First-principles data

* RbBaSb (space group F-43m): PBEsol on HSE06 bands + SOC one-third of the trace of the electron mobility tensor at 300 K 163.4 cm²/Vs
* YSc2S3 (space group P-3m1): GGA-PBEsol electrical resistivity at 300 K 25 μΩ cm
* WAl2 (space group Cmcm): r²SCAN volume 15 A^3/atom
* NaYRuH6 (space group F-43m), -2.4% biaxial strain in the (111) plane: PET-OMAD-S (machine-learned potential) volume 9 A^3/atom
* LiAg3TiSeS3 (space group R3m): GGA-PBEsol volume 23 A^3/atom
* β-BaHfP2O8: r²SCAN (remark: doubtful) reciprocal of the direction-averaged inverse hole effective mass 2.745 mₑ
* ScTaN2O (space group Pmc21): GGA-PBEsol m_e* 0.71 mₑ
* LiBaP (space group P4/nmm): SevenNet-l3i5 (machine-learned potential) wavenumber of the lowest-lying optical phonon at the Brillouin zone centre (negative if imaginary) 67.49 1/cm
* RbBrF2 (space group P63/mmc), -1% isotropic strain within the (0001) plane: GGA-PBEsol volume 27 A^3/atom
* MgZrIrAl (space group F-43m): EV93 mean electronic dielectric constant ε_∞ 18.80, n_∞ (orientational average) 4.336, birefringence (n_e − n_o) 0.000
* MgPt2Ni (space group C2/m): PBEsol+SOC magnetic moment 0.1 μ_B/atom
* NiIn2 (space group Fm-3m): LDA (remark: without LO-TO splitting) highest optical phonon frequency at Γ 191 1/cm
* Sr2CaPt3Si6 (space group C2/m): HSE (remark: without LO-TO splitting) highest optical phonon frequency at Γ 370 1/cm
* Si2Sb2TeSe5 (space group P1): rVV10 volume 28 A^3/atom
* Cd5S3Se2 (space group I-4m2), +1% uniaxial strain along [001]: HSE (remark: without LO-TO splitting) highest optical phonon frequency at Γ 284 1/cm
* ScZrSnN (space group P-6m2): GGA-PBEsol (remark: without LO-TO splitting) highest optical phonon frequency at Γ 507 1/cm
* titanite-type CaGe2O5 (space group C2/c), -1% uniaxial strain along [010]: HSE calculated smallest valence-to-conduction band gap at the same k-point 4.723 eV
* alpha-lithia, -3% isotropic strain within the (110) plane: LDA total energy per atom referenced to zero strain 10.02 meV/atom, mean in-plane stress σ_∥ (positive = tensile) -7.412 GPa
* CaZrSiGeO7 (space group P1): r²SCAN static k value 11
* VRuAuZn (space group F-43m): HSE wavenumber of the lowest-lying optical phonon at the Brillouin zone centre (negative if imaginary) 131.9 1/cm
* ScPtPd2 (space group P4/mmm): GGA-PBEsol c13 148.9 GPa, c33 263.9 GPa, c44 109.7 GPa, ħω_p (directional average) 4.823 eV, unscreened plasma energy in the basal plane 4.520 eV, Drude ħω_p (c-axis component) 5.378 eV
* TlSeS (space group P21/c): ωB97X calculated energy band gap 5.7 eV
* Zr6PtAl2 (space group P-62m): HSE (remark: without LO-TO splitting) highest optical phonon frequency at Γ 311 1/cm
* Cs2LaBiTe4 (space group P2/m): r²SCAN cell parameter a 8.157 Å, unit cell dimension b 4.704 Å, length of lattice vector c 9.328 Å, theoretical density 5.452 g/cm^3, ⟨d_NN⟩ 3.367 Å, lattice parameter β (conventional cell) 106.9 degrees